Calculated properties

compound	space group	theory	Psp [μC/cm²]
ordered Mg₀.₂Zn₀.₈Se	Cmc2₁, #36	r²SCAN, at 0 K, by one route	55.9
Mg4CdSe5	Cmc21	r²SCAN+rVV10, at 0 K, by one route	50.4
AgZn2InTe4	I-42m	r²SCAN+rVV10, at 0 K, by one route	0
Ga₄Ca₃O₉	Cmm2, #35	r²SCAN+rVV10, at 0 K, by one route	15.1
LuGaO3	P63cm	r²SCAN+rVV10, at 0 K, by one route	8.0
Cd₂AgBS₄	Pmn2₁, #31	r²SCAN, at 0 K, by one route	63.7
Ba5Ga6O14	Cmc21	r²SCAN+rVV10, at 0 K, by one route	1.1
stannite ZnCu₂SiTe₄	I4̄2m, #121	r²SCAN+rVV10, at 0 K, by one route	0
GdTlK₂I₆	C2, #5	r²SCAN+rVV10, at 0 K, by one route	4.9
BeCdSe₂	Pna2₁, #33	r²SCAN, at 0 K, by one route	58.6
ordered Mg₀.₂Cd₀.₈Se	I4̄, #82	r²SCAN+rVV10, at 0 K, by one route	0
NbCsSBr₄	C2, #5	r²SCAN, at 0 K, by one route	32.8
YBiO3	R3c	r²SCAN, at 0 K, by one route	113.3